Computed values

According to GGA-PBEsol, diffusion of the Ir vacancy along the Σ5 (310)[001] symmetric tilt grain boundary in CsCl-type IrAl (remark: not checked against measurements) has a segregation energy relative to the same defect in bulk IrAl (negative = favourable) of 0.69 eV.
According to r2SCAN on HSE06 geometries, the Ti–C complex (Ti$_\text{Hf}$–C$_\text{O}$) in HfO$_2$ (Pca2$_1$, orthorhombic) (charge +1, spin 1/2, on the O site with 3 Hf at a mean 2.10 Å, about C1 symmetry, nucleus: Hf with 7 O at 2.09 to 2.27 Å, 3.11 Å from the atom with the most spin) (remark: this charge is never the stable one; the electron may be partly the host's own) has an integrated spin magnetization in the atom's Voronoi volume of 0.010 electrons.
According to PBE0-D3(BJ) on r2SCAN+rVV10 geometries, the reaction Ga-O + NH3 → Ga-NH2 + H-O of one molecule with one Ga-O bond in amorphous phase of InGaZnO$_4$ (at one 1.85 Å bond selected for low product energy, attacked Ga coordinated by 5 O, leaving O by 1 Ga and 2 In, its other bonds at 97° and 150° to the breaking bond) (remark: barely checked against measurements; a learned potential made the glass; other bonds change too; probably about 0.2 eV too low, to judge by coupled cluster on molecules; the search is unsure in glasses with a metal; includes the molecule's move from another atom, where it may react more easily; the attacked bond doesn't fully break) has a barrier height from the molecule's lowest-energy configuration adjacent to the bond of 1.49 eV.
According to rev-vdW-DF2, the band of the Ir-C stretch of CH2 bonded to C and Ir (one mode per cell) at the reacting site after the step ZnEt2 → ZnEt* + Et* on bare (111)-oriented Ir (lateral cell size 1.0 nm²) (remark: not checked against measurements; the product may have lower forms) has an integrated IR absorption intensity per cell, polarised along the surface normal of 0.2 km/mol.
At the GGA-PBEsol level, a cluster of 2 Pt atoms on the bare RuAl(110) surface (putative global minimum, unreacted with the surface) (remark: the same calculation in r2SCAN+rVV10 missed its lab check) shows an energy gain per atom on clustering of isolated adatoms (positive if clustering is favourable) of 0.05 eV, an energy required to detach a single atom from the cluster onto the bare surface as an isolated adatom of 0.10 eV and an energy per atom relative to the bulk metal of 0.29 eV.
At the r2SCAN+rVV10 level, a CuInP$_2$S$_6$-type CuScP$_2$Se$_6$ monolayer (relaxed from a polar start, dipole up) (remark: this method missed its lab check; another form is lower than the polar one) shows a mobile-ion displacement above the layer middle of 1.141 Å.
At the r2SCAN+rVV10 level, the reaction W-O + HF → W-F + H-O of one molecule with one W-O bond in amorphous WO3 (at one 1.69 Å bond picked as typical, with the attacked W bonded to 6 O, and the leaving O to 1 W, in the product) (remark: a learned potential made the glass; its cells are open ones, with large voids; the attacked bond doesn't fully break) shows a partial charge of the attacked tungsten from Bader analysis of 3.12 e, a net Bader charge on the departing O of -1.10 e, a Bader charge on the F atom of the molecule of -0.60 e and an AIM charge on the hydrogen atom being transferred of 0.66 e.
According to transition-state theory on r2SCAN+rVV10, the reaction O-H* + O-SiH3* → (O)2SiH2* + H2 (later ligand exchange; following O-H* + SiH3(NiPr2) → O-SiH3* + HNiPr2; the grafted Si is bonded to one O of the surface) on low-cristobalite SiO$_2$(101) carrying 4.9 single (Q³) SiOH groups per 100 Å² (periodic cell with a 1.63 nm² cross section) (remark: this method missed its lab check on barriers) has a log₁₀(k/s⁻¹) for barrier crossing at 100 °C of -9.6, a log₁₀(k/s⁻¹) for barrier crossing at 200 °C of -5.2, a log₁₀(k/s⁻¹) for barrier crossing at 300 °C of -2.4 and a log₁₀(k/s⁻¹) for barrier crossing at 400 °C of -0.3.
According to r2SCAN+rVV10, the band of the N-H stretch of hydrogen-bonded NH2 bonded to Hf and Si (one mode per cell) at the reacting site before the step N-HfCl3* + NH3 → N-HfCl2(NH2)* + HCl (earlier: HfCl4 binds at N-H and loses Cl as HCl) on (0001) face of beta-Si$_3$N$_4$ carrying 6.0 NH$_2$ sites and 6.0 NH sites per nm² (lateral cell size 1.5 nm²) has an average length of the stretching bonds of 1.026 Å, a bond-projected interatomic force constant in Cartesian coordinates of 36.2 eV/Å² and a H···Cl hydrogen-bond length of 2.21 Å.
According to DD-RSH-CAM, the Ni interstitial (Ni$_\text{i}$) in rhombohedral BaTiO$_3$ (R3m, rhombohedral) (remark: a lower state may be missing; less sure for a partly filled d or f shell; this method missed its lab check) has a transition level ε(+4/+3) measured from the VBM of 0.39 eV, a transition level ε(+4/+3) measured down from the CBM of 4.80 eV, a transition level ε(+3/+2) measured from the VBM of 1.52 eV, a transition level ε(+3/+2) measured down from the CBM of 3.67 eV, a transition level ε(+2/+1) measured from the VBM of 3.33 eV and a transition level ε(+2/+1) measured down from the CBM of 1.87 eV.
At the harmonic transition-state theory on optB88-vdW//rev-vdW-DF2 level, loss of one H from BH$_2$OC(CH$_3$)(CHC(CH$_3$)(O))* to form BHOC(CH$_3$)(CHC(CH$_3$)(O))* and H* on molybdenum (110) (remark: the same calculation in rev-vdW-DF2 missed its lab check on barriers; a lower, chelated state may have been missed) shows a log10 of the forward rate constant in s⁻¹ at 200 °C of 11.5, a log10 of the forward rate constant in s⁻¹ at 300 °C of 11.9 and a log10 of the forward rate constant in s⁻¹ at 400 °C of 12.3.
At the HSE level, interstitial H near the interface of nitrided SiO2 on Si(110) (on the a-SiO$_2$ side, 0.5 Å from interface 1, bonds: 1 N at charge +1, 1 Si at charge -1) (remark: one site in one model) shows a total spin magnetization in charge state -1 of 0.00 μB, a closest-neighbor bond length of the H atom, to Si, charge state -1 of 1.511 Å and an IAO charge on the hydrogen atom (q = -1) of -0.19 e.
According to r²SCAN, an excess Ni atom in non-crystalline ZrO$_2$ (for q = +3, averaged over cells with only the lowest-energy site of each counted) (remark: this method missed its lab check; a learned potential made the glass) has a nearest-neighbor distance of Ni of 1.83 Å.
At the PBEsol with a finer k-mesh on r2SCAN+rVV10 geometries level, a shorted MIM capacitor with a wurtzite AlN(0001) dielectric and Cr(001) electrodes (8 cation layers, mismatch taken up by straining the bcc Cr, abrupt interfaces, no domain walls) (remark: the same calculation in HSE06 missed its lab check; sensitive to spin) shows an electron Schottky barrier height with polarization pointing away from the interface of 1.93 eV, an electron barrier height for polarization directed toward the interface of 1.94 eV, a p-type Schottky barrier with polarisation pointing away from the interface of 2.30 eV and a hole Schottky barrier height with polarization pointing toward the interface of 2.29 eV.
According to ωB97M-V/C-PCM//B3LYP-D4, the aqueous cleavage of the Nb-O bond of NbO(OH)2-ONbO(OH)2 (a cluster model of Nb2O5) by H3PO4 (3 further explicit waters, etchant at 1 mol/L, a path on which the metal first binds the new group) (remark: this method missed its lab check; the metal has fewer neighbors than in many solids, so may react far more easily than its film; the metal may hold too few waters; ωB97M-V's barriers on metals are below measured ones; forms with a further bridge, which can be much lower, were left out) has a free energy of activation ΔG$_{act}$ (25 °C, max. rise from reactants or any prior minimum) of 31.8 kJ/mol and a log10 of the Eyring rate constant per bond (s⁻¹) at 25 °C and 1 M etchant of 7.2.
According to r²SCAN, Ag at the Mo(110)/TaN(0001) coincidence interface with N-terminated WC-type TaN (one solute per 1.05 nm² of interface, lattice-matched at 15:14 surface cells with a 0.4° twist, mismatch strain of 1.4% and -0.7% taken up by TaN) (remark: this method missed its lab check; an idealized interface, with no sites tried inside the TaN; the fracture surfaces are metastable) has a Rice-Wang embrittlement energy per solute atom, signed negative for embrittlers and positive for cohesion enhancers, solute ending up on the Mo fracture surface of -1.85 eV and a ΔW$_{sep}$ (solute on the Mo fracture surface) of -0.28 J/m^2.
At the r2SCAN ΔSCF on r2SCAN+rVV10 geometries level, a Cl atom (in Cl2HSi; bonded to Si, and to Ti of the surface; one of 2 alike) of reacted SiHCl3 (split into Cl2HSi (on O and Ti) and Cl (on Ti)) on bare TiO$_2$ anatase (101) surface (surface concentration Γ = 0.86 nm⁻²) (remark: its lab check passed, but had no case like this; other products may be lower) shows an E$_B$(Cl 2p3/2) (adsorbate-free surface E$_{vac}$ = 0, calibrated to one experimental line) of 205.55 eV.
According to r2SCAN+rVV10//rev-vdW-DF2, the reaction Ru(hfac)2(CO)2(g) + 3/2 CH3OH(g) → Ru(s) + 4 CF3CHO(g) + C2H4(g) + 7/2 CO(g) (hfac: hexafluoroacetylacetonate) (remark: this method missed its lab check, putting depositions too far uphill) has a reaction energy (electronic) of 7.11 eV, a ΔG$_{rxn}$ (200 °C, each gas at 1 bar) of 1.43 eV, a ΔG$_{rxn}$ (300 °C, each gas at 1 bar) of 0.37 eV and a ΔG$_{rxn}$ (400 °C, each gas at 1 bar) of -0.68 eV.
According to HSE06 on r2SCAN geometries, C on N's site at the threading edge (a-type) dislocation in AlN (P63mc) (Burgers vector 1/3⟨11-20⟩, line along [0001], glide plane (1-100), core structure: 4 ring, one defect per 10.0 Å of line) (remark: not checked against measurements) has a most stable charge state at the dislocation core with the Fermi level at mid-gap of -1 e, a ground-state charge of the defect in bulk material away from the dislocation, E$_F$ at the middle of the band gap of -1 e, a Fermi level above the bulk VBM at which the defect at the core changes between charge states +2 and +1 of 1.42 eV, a Fermi level above the bulk VBM at which the defect at the core changes between charge states +1 and -1 of 1.84 eV, a charge transition level ε(+1/0) in the bulk, relative to the VBM of 0.68 eV and a charge transition level ε(0/-1) in the bulk, relative to the VBM of 1.67 eV.
According to r2SCAN+rVV10//rev-vdW-DF2, breakdown of Al(CH$_3$)$_2$F already adsorbed on platinum (111) into Al(CH$_3$)F* and CH$_3$* (remark: the same calculation in rev-vdW-DF2 missed its lab check; a bond is so stretched that an adsorbate may be little more than its pieces; further bonds break past the saddle) has an E$_a$ from the adsorbed reactant of 0.09 eV.
According to LAK on r2SCAN geometries, an O atom (bonded to 3 Ga; 3.05 Å from the defect) at an O vacancy with one H 2.2 Å away (charge -1; as H on metal; the missing O was bonded to 3 Ga; the metals nearest to the vacant site are Ga at 1.6 Å, Ga at 1.6 Å, Ga at 2.5 Å, Ga at 3.2 Å and Ga at 3.3 Å) in amorphous 1:3:2 indium-gallium-zinc oxide (remark: such values missed their lab check; a learned potential made the glass; metals trap two of the electrons, and in HSE06 such forms are almost never as stable as charge +1) has a C_Q(¹⁷O) of 5.20 MHz.
At the DFT-LDA level, polar orthorhombic (Pca21) Hf0.75Zr0.25O2 with Ti on 6.25% of the cation sites (stress-free, one quasi-random Hf23Zr7Ti2O64 cell, single domain, axis 1 the long one and 3 along the polarization as counted from fluorite) (remark: not checked against measurements) shows a d33 piezoelectric coefficient of -2.6 pm/V, a d31 piezoelectric coefficient of -2.2 pm/V, a d32 piezoelectric coefficient of -2.1 pm/V, a d15 piezoelectric coefficient of -2.7 pm/V, a d24 piezoelectric coefficient of 8.5 pm/V and an effective thin-film piezoelectric constant d33,f, clamped in plane, along c of -4.05 pm/V.
According to rev-vdW-DF2//r2SCAN+rVV10, the etch step (*NH)2(*O)SiF + HF(g) → (*NH)2SiF2 + *OH (HF breaking the Si-O back bond, with a neighbouring group of the surface as the proton's relay) on non-crystalline Si$_2$N$_2$O with functional groups at areal densities of 1.7 nm⁻² (NH$_2$), 3.4 nm⁻² (OH) and 3.4 nm⁻² (NH) (Si–F = 1.59 Å, Si–O = 1.64 Å and Si–N = 1.69/1.71 Å at the reacting Si before scission of its 1.64 Å bond, 1.18 nm² supercell) (remark: not checked against measurements; its edge-sharing tetrahedra may be unusually reactive; one patch of a glass that a learned potential made; one site of one small amorphous model; the surface is metastable, as it has a lower form) has a reaction energy ΔE$_r$ (product relative to isolated reactants) of -0.63 eV.
According to PBEsol on HSE06 geometries, the Ti–Sc complex (Ti$_\text{Si}$–Sc$_\text{Si}$) in 4H-SiC (P6$_3$mc, hexagonal) (4H polytype, charge 0, spin 1/2, on the quasi-cubic site of Si and the quasi-cubic site of Si, about C1 symmetry, nucleus: C with 4 Si at 1.87 to 1.90 Å, 2.8 Å from the atom with the most spin, the higher in isotropic coupling's size of 2 such) has an isotropic ¹³C hyperfine coupling constant of 8.68 MHz, a dipolar ¹³C hyperfine coupling constant T (A∥ = a$_{iso}$ + 2T) of 7.28 MHz and an integrated spin magnetization in the atom's Voronoi volume of 0.067 electrons.